3C-silicon carbide [F-43m, cubic], arsenic atom occupying a carbon lattice site, q = +1, without phonon-carrier scattering by r2SCAN + T-matrix and Boltzmann transport (remark: this method missed its lab check on dopants that give free carriers; the defect's scattering is probably a little low; may not be converged in the phonon mesh) -> lattice thermal conductivity at 300 K (1e17 defects/cm³) 502 W/(m K), lattice thermal conductivity at 300 K (1e18 defects/cm³) 483 W/(m K), lattice thermal conductivity at 300 K (1e19 defects/cm³) 394 W/(m K), lattice thermal conductivity at 300 K (1e20 defects/cm³) 225 W/(m K)
the 180° domain wall on (010) in polar orthorhombic (Pca21) HfO2, with the tetragonal pattern reversed and the polar layers shifted by half a cell, at -2% biaxial strain across the polar axis by r2SCAN+rVV10 (remark: not checked against measurements) -> wall energy 394.5 mJ/m², barrier for the whole wall to move one step (with oxygen staying in its cation tetrahedron) 292.9 mJ/m², field that removes the barrier for the whole wall to move at 0 K (with oxygen staying in its cation tetrahedron) 10 MV/cm, change in polarization across the wall (with oxygen staying in its cation tetrahedron) 120.4 μC/cm², expansion across the wall 6 pm
amorphous mixed oxide of indium, gallium and zinc in the atomic proportions 1:1:4, Zn atom (bonded to 4 O; 3.80 Å from the defect) at an O vacancy (charge 0; the missing O was bonded to 1 Ga and 2 Zn; nearest metals Ga at 1.5 Å, Zn at 1.7 Å, Zn at 1.7 Å, Zn at 3.4 Å and Zn at 3.4 Å) by r²SCAN (remark: such values missed their lab check; a learned potential made the glass) -> quadrupole coupling C_Q of ⁶⁷Zn 20.7 MHz, field-gradient asymmetry η 0.32
gas-phase oxidative addition Ir(acac)(cod) + H2O → IrH(acac)(cod)(OH), acac: acetylacetonate, cod: 1,5-cyclooctadiene by ωB97M-V//ωB97X-D3(BJ) (remark: this method missed its lab check on transition metals' reaction enthalpies) -> reaction enthalpy at 298 K 37.7 kJ/mol, Gibbs energy of reaction at 100 °C and 1 bar 94.7 kJ/mol, Gibbs energy of reaction at 200 °C and 1 bar 110.0 kJ/mol, Gibbs energy of reaction at 300 °C and 1 bar 125.2 kJ/mol, Gibbs energy of reaction at 400 °C and 1 bar 140.1 kJ/mol
an isolated pair of neutral O and Ge atoms, lowest electronic state found, the interaction energy over the bare nuclei's repulsion by scalar-relativistic r2SCAN (remark: not checked against measurements) -> screening function (1 Å apart) 0.00835, screening function (1.1 Å apart) 0.00410, screening function (1.2 Å apart) 0.00120, screening function (1.3 Å apart) -0.000706, screening function (1.4 Å apart) -0.00191
gas-phase reaction GeH3(hmds) → GeH2 + SiMe3(NHSiMe3), hmds: bis(trimethylsilyl)amido by ωB97M-V//PBE0-D3(BJ) (remark: not checked against measurements) -> activation enthalpy at 298 K (one step) 228.9 kJ/mol, Gibbs energy of activation at 298 K and 1 bar (one step) 229 kJ/mol, Gibbs energy of activation at 500 K and 1 bar (one step) 229 kJ/mol, Gibbs energy of activation at 700 K and 1 bar (one step) 230 kJ/mol
NiSi2 [Fm-3m], slip by 1/2[1-10] on (111), between atomic planes 1.56 Å apart, under 3% tensile strain along the plane's normal, counting the work against that constant stress by RPBE on r2SCAN geometries (remark: not checked against measurements) -> unstable stacking fault energy (relaxed only along the normal) 529 mJ/m²
alpha-Al2O3 [R-3c], N on O's site, charge -1, no free-carrier scattering, 1e20 defects/cm³, 300 K, relaxation-time approximation by HSE06 (partly with r2SCAN force constants) + T-matrix and Boltzmann transport (remark: the same calculation in r2SCAN missed its lab check on dopants that give free carriers; the defect's scattering is probably a little low) -> phonon frequency (below which 50% of the heat is carried) 4.8 THz, phonon mean free path (below which 50% of the heat is carried) 53 nm
an isolated pair of neutral Si and Ge atoms, lowest electronic state found, the interaction energy over the bare nuclei's repulsion by scalar-relativistic r2SCAN (remark: not checked against measurements) -> screening function (1.8 Å apart) -0.000279, screening function (2 Å apart) -0.000845
amorphous mixed oxide of indium, gallium and zinc in the atomic proportions 4:1:1, O atom (bonded to 1 In and 2 Zn; 2.62 Å from the defect) at interstitial H (charge -1; as a hydroxyl; nearest metals Zn at 2.2 Å, In at 2.4 Å, In at 2.6 Å, Ga at 2.7 Å and Zn at 3.2 Å) by HSE06 on r2SCAN geometries (remark: such values missed their lab check; a learned potential made the glass; the structure isn't a minimum in HSE06; metals trap two of the electrons, and in HSE06 such forms are almost never as stable as charge +1; includes a lasting rearrangement of the glass) -> quadrupole coupling C_Q of ¹⁷O 4.89 MHz
ruthenium (Ru) [P6_3/mmc, hexagonal] by PBEsol on rescaled r2SCAN geometries (remark: not checked against measurements) -> bulk ballistic conductance per area at 300 K (along [1-100]) 1.42 ×10¹⁵ S/m²
amorphous In-Ga-Zn oxide (In:Ga:Zn = 1:4:1), Ga atom (with a share of the trapped electrons; neighbours O at 1.92, 1.94 and 1.96 Å; nearest metal In at 2.74 Å; 1.7 Å from the defect) at an O vacancy holding one H (charge -1; as H on metal; the missing O was bonded to 1 In and 2 Ga; nearest metals Ga at 1.7 Å, In at 1.8 Å, Ga at 2.3 Å, Ga at 3.2 Å and Ga at 3.3 Å) by r²SCAN (remark: not checked against measurements; a learned potential made the glass; metals trap two of the electrons, and in HSE06 such forms are almost never as stable as charge +1; without the cell's charged background, about 0.2 eV higher per unit of positive charge; with the core hole its sign may differ) -> initial-state Ga 1s binding-energy shift (relative to its element's mean in the defect-free film) 0.01 eV, initial-state Ga 1s binding-energy shift (relative to the same atom without the defect) -0.18 eV
gallium zinc oxide (amorphous, 5 Ga per 1 Zn), Ga atom (neighbours O at 1.85, 1.92, 1.93, 1.98 and 2.02 Å; nearest metal Ga at 2.79 Å; 4.83 Å from the defect) at an O vacancy (charge +1; the missing O was bonded to 3 Ga and 1 Zn; nearest metals Ga at 1.6 Å, Ga at 1.9 Å, Zn at 2.6 Å, Ga at 2.8 Å and Ga at 3.6 Å) by LAK on r2SCAN geometries (remark: not checked against measurements; a learned potential made the glass; the isotropic part lacks core polarization; this form is never the stable one in HSE06) -> isotropic ⁶⁹Ga hyperfine coupling 14.9 MHz, principal ⁶⁹Ga hyperfine value (smallest in size) 13.9 MHz, principal ⁶⁹Ga hyperfine value (middle in size) 14.0 MHz, principal ⁶⁹Ga hyperfine value (largest in size) 16.9 MHz
Si(001)-2×1 without spectator adsorbates, band of the bend of GeH bonded to three Si (2 modes per cell) at the reacting site before the step Cl* + H* → HCl(g) (at neighbouring atoms of two dimers in one row (Ge-Cl and Ge-H)), simulation cell of 2.4 nm² by r2SCAN+rVV10 (remark: not checked against measurements; this method's intensities are noisy on Si and Ge, and weak ones by twofold or more) -> infrared intensity (per cell, field normal to the surface) 0.0 km/mol
pseudomorphically strained Ni thin film on face-centered cubic Co(110), 1-monolayer film by r2SCAN+rVV10 -> work function 4.60 eV, shortest distance from the first layer to substrate Co 2.36 Å, Bader charge per atom of the first layer -0.10 e, magnitude of the top layer's Hirshfeld spin moment per atom 0.82 μB, top layer's d-band centre relative to the Fermi level -1.83 eV
gas-phase ion-pair formation e⁻ + ZrMeF3 → ZrMeF2⁺ + F⁻ + e⁻ by ωB97M-V//ωB97X-D3(BJ) (remark: not checked against measurements) -> thermochemical threshold energy at 0 K 10.77 eV
TiN(111)/o-Hf0.5Zr0.5O2/TiN(111) capacitor with 5.6 excess O atoms/nm², La on Hf's site (2.8 Å into the orthorhombic Hf0.5Zr0.5O2 from the electrode's outer plane that the polarization points towards; nearest its centre are La at 0.0 Å, O at 2.2 Å and O at 2.3 Å) in a stack by PBEsol on r2SCAN geometries (remark: atoms' shifts narrowly missed their lab check; one small model of the interface; the oxide has a head-to-head domain wall) -> initial-state O 1s binding-energy shift caused by the defect (one atom 2.2 Å from the defect's centre) -0.32 eV, initial-state O 1s binding-energy shift caused by the defect (one atom 2.3 Å from the defect's centre) -0.25 eV, initial-state O 1s binding-energy shift caused by the defect (one atom 2.4 Å from the defect's centre, the lower in value of 2 sorts there) -0.39 eV, initial-state O 1s binding-energy shift caused by the defect (one atom 2.4 Å from the defect's centre, the higher in value of 2 sorts there) -0.33 eV, initial-state O 1s binding-energy shift caused by the defect (one atom 2.5 Å from the defect's centre, the lower in value of 2 sorts there) -0.28 eV, initial-state O 1s binding-energy shift caused by the defect (one atom 2.5 Å from the defect's centre, the higher in value of 2 sorts there) -0.16 eV
reaction Al(N(CH3)2)(Me-amd)* → Al(Me-amd)* + N(CH3)2* on Al-terminated θ-CuAl2(001), Me-amd: N,N'-dimethylacetamidinate by optB88-vdW//rev-vdW-DF2 (remark: the same calculation in rev-vdW-DF2 missed its lab check) -> activation barrier from the adsorbed reactant 0.70 eV
rutile titanium dioxide [P4_2/mnm, tetragonal], platinum atom occupying a titanium lattice site by HSE -> zero phonon line (electron capture at charge +1) 2.73 eV, relaxation energy (electron capture at charge +1) 0.83 eV, mean phonon energy (electron capture at charge +1) 77 meV, lower bound on the Huang Rhys factor (electron capture at charge +1) 10.7, classical barrier to nonradiative capture (electron capture at charge +1) 1.10 eV, emission peak if radiative (electron capture at charge +1) 1.90 eV
the gas-phase dissociation AlH2(PH3) → AlH2 + PH3 by ωB97M-V//ωB97X-D3(BJ) (remark: not checked against measurements) -> bond dissociation energy at 0 K 0.50 eV
In + Hg system (two neutral atoms in free space), collision: head-on, energy: CM frame, electronic state: lowest found by scalar-relativistic LDA (remark: not checked against measurements) -> distance of closest approach (at 1000 eV) 0.762 Å, distance of closest approach (at 3000 eV) 0.561 Å
the second transition state in the aqueous cleavage of the Si-O bond of SiH(OSiH3)2-OSiH3 (a cluster model of hydrogen silsesquioxane) by OH⁻, 3 further explicit waters, etchant at 1 mol/L, associative path; at this point: Si-O breaks by ωB97M-V/SMD//B3LYP-D4 -> Si-O Wiberg bond order (bond to the leaving group) 0.17, intrinsic atomic orbital charge on the central Si 1.64 e, intrinsic atomic orbital charge on the leaving O -1.03 e
polar orthorhombic (Pca21) HfO2 with Sc on 6.25% of the cation sites and compensating vacancies on 1.56% of the O sites, (111) film at -2% biaxial strain, one quasi-random Hf30Sc2O63 cell, single domain, axis 1 the long one and 3 along the polarization as counted from fluorite by GGA-PBEsol (remark: not checked against measurements) -> elastic constant C44 87 GPa, elastic constant C55 93 GPa, elastic constant C66 130 GPa
gas-phase ion-pair formation e⁻ + Si(allyl)Cl3 → Si(allyl)Cl2⁺ + Cl⁻ + e⁻ by ωB97M-V//ωB97X-D3(BJ) (remark: not checked against measurements) -> thermochemical threshold energy at 0 K 8.13 eV